First-principles data

At the G0W0 from r2SCAN, with spin-orbit coupling where it matters, averaged at 300 K, over all directions level, ZnPdO3 (space group R-3) shows a mean effective mass of conduction electrons from one-shot GW of 1.52 m_e.

At the G0W0 from r2SCAN, with spin-orbit coupling where it matters, averaged at 300 K, over all directions level, TlYTe4 (space group P4/nbm) (start: r²SCAN, carriers: electrons) shows a mean effective mass of conduction electrons from one-shot GW of 0.33 m_e.